Computed values

Crystal & Space group & Functional & N(E) within ~0.4 eV of E$_F$ [states/eV per atom] \\
\hline
ordered RhAs$_{0.5}$Sb$_{0.5}$ & P2$_1$/c & HSE12s & 0.318 \\